Simulation summary

Q: What does DFT (r2SCAN) give for a Zn atom (bonded to 5 O at 1.95 to 2.27 Å) in amorphous indium zinc oxide with an atomic In:Zn ratio of 1:1 (defect-free, quenched sample 3) (remark: such values missed their lab check; a learned potential made the glass; the sign means little, as η is near 1)?
A: The ⁶⁷Zn NQCC (C_Q) is 19.1 MHz and the EFG tensor asymmetry is 0.93.

Task: estimate the PBEsol on HSE06 geometries result for interstitial O in InGaZnO4 (space group P2/m) (Ga and Zn ordered in rows, charge -1, spin 1/2, about Cs symmetry) (remark: this charge is never the stable one; the state is in doubt).
Answer: spin population summed over all Ga atoms 0.00 electrons, spin population summed over all In atoms 0.00 electrons, spin population summed over all O atoms 0.99 electrons and spin population summed over all Zn atoms 0.01 electrons

Q: What does r2SCAN on r2SCAN+rVV10 geometries give for a C atom (bonded to H and C, and to Si of the surface; one of 2 alike) of intact adsorbed C2H2 on clean (100) surface of silicon with p(2×2) ordering of buckled dimers (coverage 0.85 per nm²) (remark: less sure, as electrons probably drifted into a level that the hole pulls down)?
A: The Bader charge on C in the core-hole state, including the charge of the hole is -1.43 e and the Bader electrons gained by the adsorbate upon core-hole creation (overestimates the charge transfer) is 0.50.

Q: What does rev-vdW-DF2 give for the reaction Al(Me-amd)Cl* → AlCl* + Me-amd* on Al-terminated RuAl(100) (Me-amd: N,N'-dimethylacetamidinate) (remark: this method missed its lab check)?
A: The ETS − EIS, with the adsorbed reactant as initial state is 0.50 eV.

Q: What does HISS give for the point defect Re_Si in beta-silicon nitride (net spin 1 μB at charge -2 and 0 μB at charge -3) (remark: one charge is never the lowest (negative U); such barriers missed their lab check, and real ones can be far lower)?
A: The electron capture barrier Eb (classical, CCD, initial charge state q = -2) is 1.15 eV and the electron capture barrier from Marcus theory (initial charge state -2) is 0.50 eV.

Q: What does harmonic transition-state theory on r2SCAN+rVV10//rev-vdW-DF2 give for the reaction Al(CH3)2Cl* → Al(CH3)2* + Cl* on Al-terminated γ-TiAl(110) precovered with 8.8 Cl per nm² (1.37 nm² cell) (remark: the same calculation in rev-vdW-DF2 missed its lab check on clean surfaces' barriers; the barrier may be far too high, as the path may not begin at the reactant's lowest pose; the surface itself rearranges; counts from the reactant's rearranged layer; the search may have missed a lower arrangement of the layer; may include a further rebuilding of the surface; the layer is metastable; getting through the layer probably has a higher barrier; the slab's lower magnetic state isn't used; may be too fast, as any rise to the separated fragments isn't counted)?
A: The decadic logarithm of the reactive sticking coefficient at 300 °C in the absence of blocking by the layer is -12.6.

Q: What does DD-r2SCAN give for the point defect Si_N in GaN (gallium nitride) (net spin 2 μB at charge +1 and 1 μB at charge 0) (remark: one charge is never the lowest (negative U); the same atoms are lower as another defect)?
A: The transition level ε(+/0) measured from the VBM is 1.41 eV and the transition level ε(+/0) measured down from the CBM is 2.28 eV.
Measurements on GaN (2H, P63mc) find a defect level below the conduction band of 20 meV, or 0.02 eV (for Si, 300 K, donor, shallowest reported). Measurements on GaN (wurtzite, P63mc) find a defect level below the conduction band of 29 meV (for Si, donor, infrared spectroscopy).

Q: What does r2SCAN+rVV10 give for the reaction O-[C3H9Si]* + Hf(NMe2)4 → O-Hf(NMe2)3* + [C3H9Si]NMe2 (Hf(NMe2)4 = tetrakis(dimethylamido)hafnium) at a full inhibitor layer of (dimethylamino)trimethylsilane (bound by SiMe3(NMe2) + H* → SiC3H9* + C2H7N; 2.7 per nm²), less one molecule per cell, on a-Al2O3 (7.2 OH/nm²) (1.11 nm² cell) (remark: not checked against measurements; one patch of a glass that a learned potential made; the slab has a lower form)?
A: The ETS relative to the separated reactants is 0.11 eV, the activation barrier from the adsorbed state is 1.16 eV, the ΔE, separated reactants → adsorbed products is -0.73 eV and the reaction energy including product desorption, relative to the separated reactants is -0.44 eV.

Q: What does r2SCAN with semicore states give for a Zn atom (bonded to 5 O at 1.96 to 2.45 Å) in amorphous indium zinc oxide with an atomic In:Zn ratio of 1:3 (defect-free, quenched sample 2) (remark: such values missed their lab check; a learned potential made the glass)?
A: The ⁶⁷Zn NQCC (C_Q) is 17.7 MHz.

Task: estimate the transition-state theory on ωB97M-V//r2SCAN+rVV10 result for MoO2Cl2 adsorbed on AlN(0001), with NH2 on three in four of the top Al atoms and NH3 on the rest (1.00 nm² cell, gas at 10 Pa) (remark: not checked against measurements; includes a surface proton's move; the polar slab has an unscreened field).
Answer: lg θeq for molecular adsorption at 250 °C, with no reactions considered -9.5

Q: What does ωB97M-V//ωB97X-D3(BJ) give for gaseous ScH (name: scandium monohydride) (remark: a ground state's spin is unsure; spin-contaminated)?
A: The ΔE(singlet → triplet) excluding zero-point energy is 0.16 eV.

Task: estimate the LDA + Kubo-Greenwood on PBEsol geometries result for random substitution of zirconium by aluminum in cubic ZrN (zirconium nitride) (space group Fm-3m) (2.9 per 100 lattice sites, or 6% of the Zr sites, atoms at rest, averaged over directions) (remark: not checked against measurements).
Answer: ρ0 12.3 micro-ohm cm and residual resistivity per unit defect concentration 4.3 μΩ cm per % of sites

Q: What does a collision-limit estimate on PBE0-D3(BJ) give for the gas-phase reaction SbHCl2 → SbCl2 + H (remark: not checked against measurements)?
A: The log10 of the upper limit to the high-pressure-limit rate constant (s⁻¹) at 200 °C is -11.0, the log10 of the upper limit to the high-pressure-limit rate constant (s⁻¹) at 300 °C is -6.2 and the log10 of the upper limit to the high-pressure-limit rate constant (s⁻¹) at 400 °C is -2.8.

Task: estimate the DFT (r2SCAN) result for F_C–C_Si in 4H-silicon carbide (space group P63mc) (4H polytype, charge 0, Cs symmetry, atom: the defect's F, with 1 Si as neighbours).
Answer: Einstein frequency along the stiffest axis (all other atoms fixed) 645 cm⁻¹, single-atom vibrational frequency along the axis of intermediate stiffness with all other atoms frozen 284 cm⁻¹ and Einstein wavenumber along the softest principal axis (all other atoms fixed) 218 cm⁻¹

Task: estimate the harmonic transition-state theory on optB88-vdW//rev-vdW-DF2 result for the reaction SiH3Cl* → SiH3* + Cl* on Si-terminated C54-TiSi2(111) precovered with 8.8 Si per nm² (1.36 nm² cell) (remark: the same calculation in rev-vdW-DF2 missed its lab check on clean surfaces' barriers).
Answer: lg(k_fwd/s⁻¹) at 200 °C 4.2, lg(k_fwd/s⁻¹) at 300 °C 5.4, lg(k_fwd/s⁻¹) at 400 °C 6.3, 300 °C reverse rate constant per site at unit coverages, log10(k/s⁻¹) 2.2 and base-10 logarithm of the reactive sticking coefficient at 300 °C -6.3

Q: What does harmonic transition-state theory on r2SCAN+rVV10//rev-vdW-DF2 give for the reaction CH2CHCHCCH2* → CH2CCHCCH2* + H* on Si-terminated PtSi(011) (axes b < a < c) (remark: the same calculation in rev-vdW-DF2 missed its lab check on barriers)?
A: The lg(k_fwd/s⁻¹) at 200 °C is -6.0, the lg(k_fwd/s⁻¹) at 300 °C is -2.7, the lg(k_fwd/s⁻¹) at 400 °C is -0.4, the 300 °C reverse rate constant per site at unit coverages, log10(k/s⁻¹) is 1.5 and the base-10 logarithm of the reactive sticking coefficient at 300 °C is 0.0.